Calculated properties

At the r2SCAN meta-GGA level, cubic U3Si (uranium silicide) (space group Pm-3m) shows an average Bader volume per U atom of 19.7 Å3 and an average Bader volume per Si atom of 17.5 Å3.
According to r2SCAN meta-GGA, Sc2CO (space group C2/c) has an average Bader volume per Sc atom of 9.1 Å3, an average Bader volume per C atom of 16.2 Å3 and an average Bader volume per O atom of 13.2 Å3.
According to r2SCAN meta-GGA, LaAs2P (space group Pm) has an average Bader volume per La atom of 21.3 Å3, an average Bader volume per As atom of 24.0 Å3 and an average Bader volume per P atom of 26.0 Å3.
According to r2SCAN+rVV10, cubic Cs2CeI6 (cesium cerium iodide) (space group Fm-3m) has an average Bader volume per Cs atom of 42.0 Å3, an average Bader volume per Ce atom of 19.9 Å3 and an average Bader volume per I atom of 51.4 Å3.
At the r2SCAN+U level, AcMnAsO6 (space group P312) shows an average Bader volume per Mn atom of 6.7 Å3, an average Bader volume per Ac atom of 22.2 Å3, an average Bader volume per As atom of 5.9 Å3 and an average Bader volume per O atom of 13.4 Å3.
According to r2SCAN meta-GGA, monoclinic LiMnIn4S8 (lithium manganese indium sulfide) (space group Cm) has an average Bader volume per Li atom of 3.8 Å3, an average Bader volume per Mn atom of 10.6 Å3, an average Bader volume per In atom of 16.2 Å3 and an average Bader volume per S atom of 28.4 Å3.
At the r2SCAN meta-GGA level, orthorhombic Ti2Ni3Si4 (titanium nickel silicide) (space group Cmce) shows an average Bader volume per Ti atom of 10.1 Å3, an average Bader volume per Ni atom of 12.9 Å3 and an average Bader volume per Si atom of 13.2 Å3.
According to r2SCAN meta-GGA, CaCuAu (space group P-6m2) has an average Bader volume per Ca atom of 13.8 Å3, an average Bader volume per Cu atom of 19.6 Å3 and an average Bader volume per Au atom of 29.6 Å3.
At the r2SCAN meta-GGA level, Ca2ZnAsP (space group Cmc21) shows an average Bader volume per Ca atom of 14.4 Å3, an average Bader volume per Zn atom of 15.7 Å3, an average Bader volume per As atom of 34.6 Å3 and an average Bader volume per P atom of 35.3 Å3.
According to r2SCAN meta-GGA, tetragonal Zr-In-Ga compound ZrInGa2 (space group P4/mmm) has an average Bader volume per Zr atom of 15.9 Å3, an average Bader volume per In atom of 21.1 Å3 and an average Bader volume per Ga atom of 19.3 Å3.
According to r2SCAN+rVV10, vacancy-ordered double perovskite Tl2ZrCl6 has an average Bader volume per Tl atom of 30.6 Å3, an average Bader volume per Zr atom of 11.4 Å3 and an average Bader volume per Cl atom of 28.6 Å3.
At the r2SCAN+rVV10 level, triclinic C8H5ClN4 (space group P-1) shows an average Bader volume per C atom of 8.6 Å3, an average Bader volume per H atom of 5.8 Å3, an average Bader volume per N atom of 15.2 Å3 and an average Bader volume per Cl atom of 30.0 Å3.
According to r2SCAN meta-GGA, orthorhombic Zr-Ir-Sn compound Zr2Ir5Sn (space group Pbam) has an average Bader volume per Zr atom of 11.4 Å3, an average Bader volume per Ir atom of 18.4 Å3 and an average Bader volume per Sn atom of 15.3 Å3.
At the r2SCAN+rVV10 level, tetragonal K5BiCl8 (potassium bismuth chloride) (space group I-4) shows an average Bader volume per K atom of 20.2 Å3, an average Bader volume per Bi atom of 20.2 Å3 and an average Bader volume per Cl atom of 31.6 Å3.
According to r2SCAN meta-GGA, tetragonal URh2B2C (space group I4/mmm) has an average Bader volume per U atom of 18.8 Å3, an average Bader volume per Rh atom of 15.5 Å3, an average Bader volume per B atom of 5.3 Å3 and an average Bader volume per C atom of 13.4 Å3.
At the r2SCAN+U+rVV10 level, monoclinic Cd5MnBr12 (cadmium manganese bromide) (space group C2/m) shows an average Bader volume per Cd atom of 16.8 Å3, an average Bader volume per Mn atom of 12.3 Å3 and an average Bader volume per Br atom of 34.5 Å3.
At the r2SCAN+U level, tetragonal Sr3LaMn4O12 (strontium lanthanum manganese oxide) (space group P-42m) shows an average Bader volume per Sr atom of 14.9 Å3, an average Bader volume per La atom of 16.8 Å3, an average Bader volume per Mn atom of 6.7 Å3 and an average Bader volume per O atom of 11.5 Å3.
At the r2SCAN meta-GGA level, tetragonal Y-Mo-Fe compound YMo2Fe2 (space group I4/mmm) shows an average Bader volume per Y atom of 15.1 Å3, an average Bader volume per Mo atom of 17.9 Å3 and an average Bader volume per Fe atom of 16.8 Å3.
According to r2SCAN meta-GGA, tetragonal Ni3P has an average Bader volume per Ni atom of 10.2 Å3 and an average Bader volume per P atom of 12.0 Å3.
At the r2SCAN meta-GGA level, tetragonal Dy2Mn3Si5 (dysprosium manganese silicide) (space group P4/mnc) shows an average Bader volume per Dy atom of 15.5 Å3, an average Bader volume per Mn atom of 12.3 Å3 and an average Bader volume per Si atom of 17.3 Å3.
At the r2SCAN+rVV10 level, tetragonal CsCuPS4 (space group I4/mcm) shows an average Bader volume per Cs atom of 37.6 Å3, an average Bader volume per Cu atom of 16.1 Å3, an average Bader volume per P atom of 10.5 Å3 and an average Bader volume per S atom of 32.9 Å3.
According to r2SCAN meta-GGA, orthorhombic Nb-Pd-Au compound NbPd6Au5 (space group Cmmm) has an average Bader volume per Nb atom of 12.5 Å3, an average Bader volume per Pd atom of 15.4 Å3 and an average Bader volume per Au atom of 17.6 Å3.
According to r2SCAN meta-GGA, rhombohedral Ba2HfTaS6 (barium hafnium tantalum sulfide) (space group R-3m) has an average Bader volume per Ba atom of 27.2 Å3, an average Bader volume per Hf atom of 12.0 Å3, an average Bader volume per Ta atom of 12.0 Å3 and an average Bader volume per S atom of 27.4 Å3.
At the r2SCAN+U level, cubic Cu3Ir4O12 (copper iridium oxide) (space group Im-3) shows an average Bader volume per Cu atom of 9.1 Å3, an average Bader volume per Ir atom of 11.7 Å3 and an average Bader volume per O atom of 10.6 Å3.
According to r2SCAN meta-GGA, monoclinic Zn-In-Ga compound ZnIn6Ga3 (space group P21/c) has an average Bader volume per Zn atom of 17.5 Å3, an average Bader volume per In atom of 25.1 Å3 and an average Bader volume per Ga atom of 21.4 Å3.
At the r2SCAN meta-GGA level, orthorhombic Sc-Co-Ga compound Sc2Co3Ga4 (space group Fmmm) shows an average Bader volume per Sc atom of 11.1 Å3, an average Bader volume per Co atom of 14.3 Å3 and an average Bader volume per Ga atom of 17.3 Å3.
According to r2SCAN meta-GGA, tetragonal CaHfNi4Si4 (calcium hafnium nickel silicide) (space group P4/mmm) has an average Bader volume per Ca atom of 12.1 Å3, an average Bader volume per Hf atom of 13.9 Å3, an average Bader volume per Ni atom of 13.7 Å3 and an average Bader volume per Si atom of 15.3 Å3.
According to r2SCAN meta-GGA, rhombohedral Ba2Pd6AlP (barium palladium aluminum phosphide) (space group R-3m) has an average Bader volume per Ba atom of 26.1 Å3, an average Bader volume per Pd atom of 22.5 Å3, an average Bader volume per Al atom of 8.1 Å3 and an average Bader volume per P atom of 16.1 Å3.
At the r2SCAN+rVV10 level, monoclinic Cd[B(OH)4]2·2H2O (space group P2/c) shows an average Bader volume per Cd atom of 14.1 Å3, an average Bader volume per H atom of 1.8 Å3, an average Bader volume per B atom of 1.2 Å3 and an average Bader volume per O atom of 15.2 Å3.
At the r2SCAN meta-GGA level, orthorhombic RbEu2F7 (rubidium europium fluoride) (space group Cmmm) shows an average Bader volume per Rb atom of 28.4 Å3, an average Bader volume per Eu atom of 14.7 Å3 and an average Bader volume per F atom of 17.0 Å3.
At the r2SCAN meta-GGA level, NiPt6Ag (space group P4/mmm) shows an average Bader volume per Ni atom of 9.8 Å3, an average Bader volume per Pt atom of 16.1 Å3 and an average Bader volume per Ag atom of 13.3 Å3.
At the r2SCAN meta-GGA level, monoclinic La-Au-Ga compound La4AuGa (space group P21/m) shows an average Bader volume per La atom of 28.4 Å3, an average Bader volume per Au atom of 35.6 Å3 and an average Bader volume per Ga atom of 33.2 Å3.